Calculated properties

a-InGaZnO4 (cooling rate 270 K/ps), Ga atom (with a share of the trapped electrons; neighbours O at 1.90, 1.95 and 1.97 Å; nearest metal In at 2.76 Å; 1.08 Å from the defect) at an O vacancy (charge 0; the missing O was bonded to 2 In and 1 Ga; nearest metals Ga at 1.1 Å, In at 2.0 Å, In at 3.0 Å, Zn at 3.2 Å and In at 3.6 Å) / DFT-r2SCAN (remark: such values missed their lab check; a learned potential made the glass; includes a lasting rearrangement of the glass) / C_Q (e²qQ/h) of ⁷¹Ga: -23.0 MHz / quadrupole asymmetry parameter η: 0.55